Computed values

Formula, Space group, Theory, Result, measured
trigonal Cs3Co2TaO8, "P-3m1, no. 164", r²SCAN+U, density 5.51 g/cm³; energy above competing phases 102 meV/atom, -
MgVF6, P-1, r²SCAN+U, density 3.15 g/cm³; energy above competing phases -34 meV/atom, -
Al2B2P2O11, C2, r²SCAN, density 1.74 g/cm³; cohesive energy 6.10 eV/atom, -
orthorhombic RbBiCo2O5, "Cmc2_1, no. 36", r²SCAN+rVV10, density 6.19 g/cm³; energy above competing phases 134 meV/atom; cohesive energy 4.40 eV/atom, -
tetragonal Cs2Cu2ZrS4, "P4_2/mcm, no. 132", r²SCAN, density 4.33 g/cm³; energy above competing phases 47 meV/atom; cohesive energy 4.22 eV/atom, -
cubic PtSbTe, "P2_13, no. 198", GGA-PBE, density 10.08 g/cm³; energy above competing phases 34 meV/atom; cohesive energy 3.94 eV/atom; states at Fermi level 0.46 per eV per atom, -
cubic TiS2, Fd-3m, GGA-PBE, density 3.13 g/cm³; energy above competing phases 23 meV/atom; cohesive energy 5.08 eV/atom; states at Fermi level 0.04 per eV per atom, "TiS2 (C6, P-3m1): density = 3.27 g/cm³; TiS2 (P-3m1): cohesive energy = 4.94 eV per atom (heats of formation)"
tetragonal LuCo2GeSi, "P4/nmm, no. 129", r²SCAN, density 9.05 g/cm³; cohesive energy 5.09 eV/atom; states at Fermi level 0.43 per eV per atom, -